First-principles data

The reaction O-H* + Ru(EtCp)2 → O-Ru(EtCp)* + EtCpH (Ru(EtCp)2 = bis(ethylcyclopentadienyl)ruthenium) on aminated monoclinic HfO2(001), with 3.8 bridging NH2 and 3.8 bridging OH per nm² (1.06 nm² cell, gas at 10 Pa) was studied in transition-state theory on rev-vdW-DF2//r2SCAN+rVV10 (remark: this method missed its lab check on sticking probabilities; a higher saddle may lie on the way; crowded by its periodic images; the slab has a lower form), where its Arrhenius activation energy of the reaction from the adsorbed state (250 °C) equals 2.23 eV, its log10 of the rate constant of the reaction from the adsorbed state in s⁻¹ (250 °C) equals -8.3, its log10 of the reverse rate constant in s⁻¹ (250 °C) equals 6.6 and its log10 of the reaction probability per collision (250 °C) equals -19.3. Within r2SCAN+rVV10, the reaction Co(CO)3(NO) → Co(CO)2(NO)* + CO* on bare (100) face of TiN (1.16 nm² surface unit cell) (remark: not checked against measurements; a structure isn't fully relaxed) is found to have a reaction energy (from the separated reactants to the adsorbed products, with the surface annealed) of -2.21 eV. The reaction O-H* + Ru(acac)2(CO)2 → O-Ru(acac)(CO)2* + Hacac (Ru(acac)2(CO)2 = bis(acetylacetonato)dicarbonylruthenium) at a full inhibitor layer of bis(dimethylamino)dimethylsilane (bound by SiMe2(NMe2)2 + H* → SiC4H12N* + C2H7N; 2.1 per nm²) on a-SiO2 (4.1 OH/nm²) (supercell area 1.45 nm², p_gas = 10 Pa) was studied in transition-state theory on optB88-vdW//r2SCAN+rVV10 (remark: not checked against measurements; one patch of a glass that a learned potential made; the slab has a lower form; with estimated vibrations), where its Arrhenius activation energy of desorption of the gaseous product (250 °C) equals 1.17 eV and its log10 of the rate constant of desorption of the gaseous product in s⁻¹ (250 °C) equals 7.7.